At the a fit to the RPA's screening (on r2SCAN's bands) level, ruthenium tetracarbonyl (space group #72) shows an inverse range of the screening of 1.25 Å⁻¹. According to a fit to the RPA's screening (on r2SCAN's bands), O12RbSb3Zr2 (space group #167) has an inverse range of the screening of 1.23 Å⁻¹. At the a fit to the RPA's screening (on r2SCAN's bands) level, AgTe2Tl3 (space group #14) shows an inverse range of the screening of 1.17 Å⁻¹. According to a fit to the RPA's screening (on r2SCAN's bands), MgZn7Se8 (space group F-43m) has an inverse range of the screening of 1.21 Å⁻¹. At the a fit to the RPA's screening (on r2SCAN's bands) level, Ag2HfO6Te (space group #146) shows an inverse range of the screening of 1.41 Å⁻¹. According to a fit to the RPA's screening (on r2SCAN's bands), ordered BTe0.0625Se0.9375 (space group #8) has an inverse range of the screening of 1.29 Å⁻¹. According to a fit to the RPA's screening (on r2SCAN's bands), indium monotelluride (space group #194) has an inverse range of the screening of 1.14 Å⁻¹. At the a fit to the RPA's screening (on r2SCAN's bands) level, Sb2Se2Te (space group #160) shows an inverse range of the screening of 1.18 Å⁻¹. According to a fit to the RPA's screening (on r2SCAN's bands), C4N4Te (space group #19) has an inverse range of the screening of 1.23 Å⁻¹. According to a fit to the RPA's screening (on r2SCAN's bands), Cd3Cl3P (space group #164) has an inverse range of the screening of 1.23 Å⁻¹. According to a fit to the RPA's screening (on r2SCAN's bands), O14SnTi3Y4 (space group #166) has an inverse range of the screening of 1.43 Å⁻¹. According to a fit to the RPA's screening (on r2SCAN's bands), langasite-type Ga5HfLa3O14 has an inverse range of the screening of 1.41 Å⁻¹. At the a fit to the RPA's screening (on r2SCAN's bands) level, zircon-type ZrSiO4 shows an inverse range of the screening of 1.46 Å⁻¹. At the a fit to the RPA's screening (on r2SCAN's bands) level, Halon 1301 (space group #14) shows an inverse range of the screening of 1.33 Å⁻¹. At the a fit to the RPA's screening (on r2SCAN's bands) level, BaBi2O4 (space group #12) shows an inverse range of the screening of 1.28 Å⁻¹. According to a fit to the RPA's screening (on r2SCAN's bands), Bi3InS6 (space group #160) has an inverse range of the screening of 1.22 Å⁻¹.